perovskite SrHfS3 (space group Pnma), (100) surface | r²SCAN+rVV10 | surface energy γ: 0.81 J/m2
LaB2N3 (space group C2221), (110) surface | r²SCAN+rVV10 | surface energy γ: 1.78 J/m2
LiYF4 (space group I41/a) | r²SCAN+rVV10 | magnetization M: 0.00 μB per atom
crystal of Cu2O with nitrogen doping of 10^16.1 per cm³, thermally annealed at 650 °C following 650 °C growth at anion share 1 under hydrogen at 10^−2 bar | VASP (PBEsol) (remark: hydrogen from H2 or its compound with the anion, whichever gives it the lower chemical potential) | log₁₀ of the hole density in cm⁻³: 20.34 | acceptor binding energy: 0.145 eV
EuTl2As2 (space group R-3m) | r²SCAN+rVV10 | ρ: 8.13 g/cm^3 | energy above the lowest-energy combination of other phases: 62 meV/atom | cohesive energy per atom: 3.18 eV per atom | DOS(EF): 0.27 per eV per atom
Ti2Nb3Ge3 (space group P3) | DFT-LDA | mean atomic volume: 15.9 Å³/atom
Ac1 Pt2 Si2 (311) (space group No. 12) | DFT (r2SCAN) | WF: 3.97 eV
Al3 Ga2 (space group No. 164) | DFT (r2SCAN) | enthalpy of formation: 0.07 eV per atom